With r2SCAN meta-GGA, we obtain for In6Ni3Pd (space group P3m1, #156) a formation enthalpy of -0.29 eV atom⁻¹.
Calculations on CoRaO6At (space group P312, #149) with DFT-LDA (remark: doubtful: it includes the strain energy of another functional's geometry) yield a formation enthalpy of -1.51 eV atom⁻¹.
Calculations on SnCd2Se2S2 (space group P1, #1) with r2SCAN meta-GGA yield a formation enthalpy of -0.62 eV atom⁻¹.
With DFT-LDA, we obtain for NiLa3Si3 (space group Imm2, #44) (remark: doubtful: it includes the strain energy of another functional's geometry) a formation enthalpy of -0.69 eV atom⁻¹.
Calculations on Ga4NP3 (space group P3m1, #156) with PET-OMat-S (machine-learned potential) yield a formation enthalpy of -0.27 eV atom⁻¹.
With PET-OMAD-S (machine-learned potential), we obtain for Zn2LaGeC (space group Cmcm, #63) a formation enthalpy of -0.08 eV atom⁻¹.
With WC, we obtain for Sc4Te3Se3 (space group C2) (remark: doubtful: it includes the strain energy of another functional's geometry) a formation enthalpy of -1.40 eV atom⁻¹.
Calculations on La6In2Sb (space group P-62m) with DFT-LDA (remark: doubtful: it includes the strain energy of another functional's geometry) yield a formation enthalpy of -0.52 eV atom⁻¹.